DFT results

[DFT (r2SCAN)] yttrium iridium copper phosphide Y2Ir4CuP3 (P-4m2, tetragonal): B0 = 202 GPa
[r2SCAN+rVV10] C18H24Cl2N4O2 (P-1, triclinic): volume = 9.0 Å³/atom
[hybrid DFT (HSE06)] AmCmV2O8 (I-4m2, tetragonal): calculated direct band gap = 3.13 eV
[DFT (r2SCAN)] intermetallic Sc7Mg (I4mm, tetragonal): volume = 24.9 Å³/atom
[DFT (r2SCAN)] Ca4ZnAl (P4/mmm): calculated E_gap = 0.00 eV
[DFT (r2SCAN)] intermetallic Y2AgZn4Al3 (P-4m2, tetragonal): E_form = -0.38 eV atom⁻¹
[r2SCAN+U] bismuth nickel platinum oxide BiNiPtO6 (P42nm, tetragonal): net magnetic moment μ = 0.00 Bohr magnetons per atom
[DFT (r2SCAN)] intermetallic TaPd3Pt4 (I4/mmm, tetragonal): g(EF) = 0.61 per eV per atom
[DFT (r2SCAN)] intermetallic Ti2RhIn (P4/mmm, tetragonal): avg. Im ε_inter for λ from 800 to 2500 nm = 34
[DFT (r2SCAN)] intermetallic ScNbSn (P4/nmm, tetragonal): net magnetic moment μ = 0.18 Bohr magnetons per atom
[r2SCAN+U] cotunnite-type MnF2: convex hull distance ΔE_hull = 57 meV/atom, calculated density = 4.78 g/cm^3; vs experiment: MnF2 (rutile, P42/mnm): density 3.925 g/cm³ (X-ray lattice constants)
[DFT (r2SCAN)] intermetallic Zr2V3Mn (R-3m, rhombohedral): Zr 4d partial density of states at the Fermi level per eV per Zr atom = 0.70, V 3d partial density of states at the Fermi level per eV per V atom = 0.75, Mn 3d partial density of states at the Fermi level per eV per Mn atom = 0.30
[DFT (r2SCAN)] calcium magnesium ruthenium germanide CaMgRu2Ge2 (P4mm, tetragonal): ωp = 2.47 eV, root-mean-square Fermi velocity = 3.29 ×10⁵ m/s, λ × ρ0 = 29.8 ×10⁻¹⁶ Ω m², lowest plasma frequency ωp = 1.00 eV, ħω_p (max) = 2.94 eV, product of bulk resistivity and mean free path (ρ0λ) along the optimal axis = 21.5 ×10⁻¹⁶ Ω m²
[DFT (r2SCAN)] Y6As2P3S (C2/m, monoclinic): Bader volume averaged over Y sites = 15.2 Å³, Bader volume averaged over As sites = 32.7 Å³, Bader volume averaged over P sites = 31.0 Å³, Bader volume averaged over S sites = 29.0 Å³
[r2SCAN+rVV10 shifted to the HSE06 gap] potassium indium iodide K4InI5 (I4/mmm, tetragonal): calculated absorption threshold measured from the band-gap energy = 0.00 eV, direct absorption onset at α = 10 μm⁻¹ = 3.42 eV, direct absorption coefficient at 589 nm = 0.00 per μm, ideal solar cell efficiency for a 0.5 μm thick absorber with direct absorption only = 12.5 %
[DFT (r2SCAN)] Ni3Ti-type HfPt3 (remark: metallic, and in good metals electrons carry most of the heat): Pugh's ductility index (B/G) = 2.21, longitudinal sound velocity = 4.52 km s⁻¹, transverse acoustic velocity = 2.40 km s⁻¹, average sound velocity = 2.68 km s⁻¹, Debye temperature = 316 K, minimum phonon thermal conductivity = 0.81 W m⁻¹ K⁻¹
[DFT (r2SCAN)] Na5Pr4Ge4O16F (I-4, tetragonal): B0 = 88 GPa
[r2SCAN+rVV10] C16H28N2O16S2 (P-1, triclinic): energy separation ΔE to the next valence band = 0.12 eV
[DFT (r2SCAN)] intermetallic LaRhCuSn2 (P21/m, monoclinic): La-site Vzz = 7.35 ×10²¹ V/m², EFG asymmetry parameter η at the La site = 0.01, modulus of the lanthanum nuclear quadrupole coupling e²Qq/h = 36.6 MHz, max. NQR freq. (La) = 7.84 MHz, Rh-site Vzz = -0.97 ×10²¹ V/m², EFG asymmetry parameter η at the Rh site = 0.37
[DFT (r2SCAN)] Pd4Ge3Si (Pm, monoclinic): C46 = 0.5 GPa
[DFT (r2SCAN)] intermetallic Fe4RuIr5 (P4/mmm, tetragonal): maximum spin moment within an atomic sphere = 3.16 μ_B
[DFT (r2SCAN)] Mg2ZrIn (P4/mmm): Bader volume averaged over Mg sites = 8.9 Å³, Bader volume averaged over Zr sites = 29.1 Å³, Bader volume averaged over In sites = 38.8 Å³
[DFT (r2SCAN)] CaZnSi2N4 (I-4): shear modulus G = 81.4 GPa, Young's modulus (Y) = 210 GPa, Poisson's ratio = 0.29, calculated density = 4.03 g/cm^3, inverse volume compressibility = 159 GPa, elastic anisotropy (universal index) = 2.6
[r2SCAN + SOC] Sr2Pb (Pnma): SOC-induced valence-band spin splitting = 0.00 meV, valence-band linear Rashba/Dresselhaus spin-splitting coefficient = 0.00 eV Å, spin-orbit-induced spin splitting in the conduction band = 0.00 meV, k-linear conduction-band spin-splitting coefficient = 0.00 eV Å